Simulation summary

Ba2CrSe4 in Pnma, No. 62
functional: r²SCAN+rVV10
other spins edge below the valence band top: 0.67 eV
other spins edge above the conduction band bottom: 0.85 eV

Eu6Mg7H26 in C2/m
functional: r²SCAN
other spins edge below the valence band top: 2.64 eV
other spins edge above the conduction band bottom: 0.49 eV

LiCe(BH4)3Cl in I-43m
functional: r²SCAN
other spins edge below the valence band top: 2.80 eV
other spins edge above the conduction band bottom: 0.86 eV

NaNiF4 in P21/c, No. 14
functional: r²SCAN+U
other spins edge below the valence band top: 0.35 eV
other spins edge above the conduction band bottom: 1.38 eV

huntite-type yttrium chromium borate
functional: r²SCAN+U
other spins edge below the valence band top: 1.00 eV
other spins edge above the conduction band bottom: 0.76 eV

La4MnSi3O13 in P63
functional: r²SCAN+U
other spins edge below the valence band top: 0.65 eV
other spins edge above the conduction band bottom: 0.11 eV

Rb2MnI2Cl4 in I4/mmm, No. 139
functional: r²SCAN+U+rVV10
other spins edge below the valence band top: 0.11 eV
other spins edge above the conduction band bottom: 2.35 eV

C12H16Cl2N4Ni in P21/c, No. 14
functional: r²SCAN+rVV10
other spins edge below the valence band top: 0.64 eV
other spins edge above the conduction band bottom: 0.37 eV

K3EuF7 in Cm, No. 8
functional: r²SCAN
other spins edge below the valence band top: 0.10 eV
other spins edge above the conduction band bottom: 3.79 eV

C10H16Cl4CoN6O2 in C2/c, No. 15
functional: r²SCAN+rVV10
other spins edge below the valence band top: 0.84 eV
other spins edge above the conduction band bottom: 0.18 eV

Mn2Fe3W(PO4)6 in R3, No. 146
functional: r²SCAN+U
other spins edge below the valence band top: 0.86 eV
other spins edge above the conduction band bottom: 0.21 eV

GdGeSbO6 in P312, No. 149
functional: r²SCAN
other spins edge below the valence band top: 0.02 eV
other spins edge above the conduction band bottom: 0.11 eV